Computed values

According to r2SCAN+rVV10, the band of the symmetric N-H stretch of weakly hydrogen-bonded NH2 bonded to Si (3 modes per cell) at the reacting site before the step N-H* + SiPh(OMe)3 → N-SiPh(OMe)2* + MeOH on β-Si3N4(0001) covered with NH2 (6.0 nm⁻²) and NH (6.0 nm⁻²) (1.5 nm² surface cell) (remark: not checked against measurements) has an infrared intensity (per cell, field normal to the surface) of 0.0 km/mol. At the PBEsol level, the band of the O-H stretch of OH bonded to Si (2 modes per cell) at the reacting site after the step O-H* + O-Ru(C5H5)* → (O)2Ru* + CpH (earlier: RuCp2 binds at O-H and loses Cp as CpH) on amorphous SiO2 with a surface OH density of 4.1 nm⁻² (1.5 nm² surface cell) (remark: not checked against measurements; one small patch, and a learned potential made the glass; the product may have lower forms) shows an infrared intensity (per cell, field normal to the surface) of 40 km/mol.